O4 Ti1 V1 (space group Cmmm), (100) face, slab thickness = 9.7 Å by PBE (remark: doubtful: it includes the strain energy of another functional's geometry) -> surface energy 0.61 J/m2